Q: What does ωB97X-D3(BJ) give for gaseous Co(NH2)(cod)⁻ (doublet, anion of: amido(1,5-cyclooctadiene)cobalt)?
A: The d(Co–N) is 1.912 Å, the min. Co-C distance (centre to ligand) is 2.007 Å, the longest center-to-ligand Co–C distance is 2.066 Å and the N-Co-cod angle is 157 degrees.